| compound | symmetry | method | minimum plasma energy over polarizations [eV] | fraction of incident solar radiation absorbed by a flat surface [%] | Q_LSP (−ε′/ε″) at 633 nm | power reflection coefficient at 633 nm [%] | visible light transmittance of a film 10 nm thick [%] |
|---|---|---|---|---|---|---|---|
| AgCs2Cl4 | I4/mmm | r2SCAN meta-GGA | 0.24 | 72 | 0.00 | 5 | 90 |